{"compound": "monoclinic SrLaAgZn", "space_group": "Cm, #8", "method": "MS-B86bl", "remark": "doubtful: it includes the strain energy of another functional's geometry", "energy relative to the Amm2 order [meV/atom]": -1.946}
{"compound": "orthorhombic Cd₂Hg₂SeTe₃", "space_group": "Ima2, #46", "method": "revPBE0", "remark": "doubtful: it includes the strain energy of another functional's geometry", "energy relative to the Amm2 order [meV/atom]": 8.124}
{"compound": "orthorhombic Nb₄Mo₂Si₃Ge", "space_group": "Immm, #71", "method": "HISS", "remark": "doubtful: it includes the strain energy of another functional's geometry", "energy relative to the Amm2 order [meV/atom]": -0.542}
{"compound": "orthorhombic GeSn₃TeSe₃", "space_group": "Immm, #71", "method": "DFT (PBEsol)", "remark": "doubtful: the cells may differ in a second way, such as a distortion that only some of them made, so their differences needn't come from the stated change", "energy relative to the Amm2 order [meV/atom]": 1.080}
{"compound": "Sn2GeSi5", "space_group": "P1", "method": "WC", "remark": "doubtful: it includes the strain energy of another functional's geometry", "energy relative to the Amm2 order [meV/atom]": 5.453}
{"compound": "monoclinic Ti₄Ir₂Si₃Ge", "space_group": "Cm, #8", "method": "hybrid DFT (HSE06)", "remark": "doubtful: it includes the strain energy of another functional's geometry", "energy relative to the Amm2 order [meV/atom]": -0.799}
{"compound": "triclinic NbWB₂", "space_group": "P1, #1", "system": "P1 ordering, 60% unlike pairs", "method": "DFT (LDA)", "remark": "doubtful: it includes the strain energy of another functional's geometry", "energy relative to the Amm2 order [meV/atom]": -0.557}
{"compound": "CdPb3SSe3", "space_group": "Imm2", "system": "Imm2 order with 50% unlike pairs", "method": "hybrid DFT (HSE06)", "remark": "doubtful: it includes the strain energy of another functional's geometry", "energy relative to the Amm2 order [meV/atom]": -0.562}
{"compound": "orthorhombic GaAlB₂As₄", "space_group": "Imm2, #44", "method": "hybrid DFT (HSE06)", "energy relative to the Amm2 order [meV/atom]": 34.65}
{"compound": "orthorhombic Zr₂Ti₂Fe₂As₃", "space_group": "Ima2, #46", "method": "SevenNet-l3i5 (machine-learned potential)", "energy relative to the Amm2 order [meV/atom]": 40.35}
{"compound": "cubic ordered Sc₀.₂₅Al₀.₇₅N", "space_group": "P4̄3m, #215", "method": "RPA@r²SCAN", "energy relative to the Amm2 order [meV/atom]": -4.926}
{"compound": "monoclinic RuPd₃Ir₂Si₃", "space_group": "Cm, #8", "method": "TM", "remark": "doubtful: it includes the strain energy of another functional's geometry", "energy relative to the Amm2 order [meV/atom]": 1.037}
{"compound": "monoclinic Zr₂IClBr₄", "space_group": "Cm, #8", "system": "Cm ordering, 33% unlike pairs", "method": "r²SCAN+D3(BJ)", "energy relative to the Amm2 order [meV/atom]": 2.523}
{"compound": "orthorhombic Co₂RuNiCu₃", "space_group": "Fmm2, #42", "system": "I4mm ordering, 40% unlike pairs", "method": "MACE-MPA-0 (machine-learned potential)", "energy relative to the Amm2 order [meV/atom]": 2.310}
{"compound": "tetragonal BaSrZr₂O₆", "space_group": "P4/mmm, #123", "method": "rigid-ion Morse (force field)", "remark": "doubtful", "energy relative to the Amm2 order [meV/atom]": 0.308}
{"compound": "orthorhombic Sr₃Pd₃Ga₂Sn", "space_group": "Imm2, #44", "method": "SevenNet-l3i5 (machine-learned potential)", "energy relative to the Amm2 order [meV/atom]": -1.923}
{"compound": "In3GaP2As2", "space_group": "C2", "method": "revTPSS", "remark": "doubtful: it includes the strain energy of another functional's geometry", "energy relative to the Amm2 order [meV/atom]": -1.023}
{"compound": "GaAl3P2As2", "space_group": "Cmm2", "method": "PBEsol+D3", "remark": "doubtful: it includes the strain energy of another functional's geometry", "energy relative to the Amm2 order [meV/atom]": 0.307}
{"compound": "monoclinic Sc₂InGaN₄", "space_group": "Pm, #6", "method": "DFT (PBEsol)", "energy relative to the Amm2 order [meV/atom]": -16.50}
{"compound": "orthorhombic GaAl₃SbPAs₂", "space_group": "Imm2, #44", "system": "Imm2 ordering, 50% unlike pairs", "method": "r²SCAN+D3(BJ)", "energy relative to the Amm2 order [meV/atom]": 16.90}
{"compound": "monoclinic Rb₂K₂Zn₂SiGe", "space_group": "Cm, #8", "system": "Cm ordering, 67% unlike pairs", "method": "HSE12s", "remark": "doubtful: it includes the strain energy of another functional's geometry", "energy relative to the Amm2 order [meV/atom]": 0.415}
{"compound": "orthorhombic CaY₂Au₂AgIn₃", "space_group": "Imm2, #44", "method": "DFT (LDA)", "remark": "doubtful: it includes the strain energy of another functional's geometry", "energy relative to the Amm2 order [meV/atom]": -3.186}
{"compound": "orthorhombic TaV₃Ir₂Co₄", "space_group": "Cmmm, #65", "method": "DFT (r2SCAN)", "remark": "doubtful: the cells may differ in a second way, such as a distortion that only some of them made, so their differences needn't come from the stated change", "energy relative to the Amm2 order [meV/atom]": -15.64}
{"compound": "B2PN", "space_group": "Pm", "method": "rSCAN", "remark": "doubtful: it includes the strain energy of another functional's geometry", "energy relative to the Amm2 order [meV/atom]": 8.969}
{"compound": "orthorhombic CdHg₃S₂TeSe", "space_group": "Imm2, #44", "system": "Imm2 ordering, 50% unlike pairs", "method": "hybrid DFT (HSE06)", "remark": "doubtful: it includes the strain energy of another functional's geometry", "energy relative to the Amm2 order [meV/atom]": -7.493}
{"compound": "Mn2Ga2AlIn", "space_group": "Cm", "method": "DFT (r2SCAN)", "remark": "doubtful", "energy relative to the Amm2 order [meV/atom]": 3.518}
{"compound": "monoclinic FeRuGa", "space_group": "Cm, #8", "method": "hybrid DFT (HSE06)", "remark": "not the ground state; doubtful: it includes the strain energy of another functional's geometry", "energy relative to the Amm2 order [meV/atom]": -39.28}